Simulation summary

Calculations on TaV2MoS6 (tantalum vanadium molybdenum sulfide) in R3, #146 with LDA yield a computed band gap of 0.00 eV.